ordered Hf$_{0.5}$Zr$_{0.5}$S$_{2}$ (space group #12); r2SCAN+D3(BJ); a-axis length: 13.32 Å; b: 3.651 Å; c: 12.64 Å; crystal density: 4.885 g/cc; mean distance to the closest neighbouring atom: 2.546 Å; β (conventional cell): 118.3 degrees
Cu$_{3}$NiTe$_{4}$ (space group #215), Sb$_\text{Te}$, 1 in every 16 substituted; SG4; N(E) within ~0.4 eV of E$_{F}$: 0.665 states/eV per atom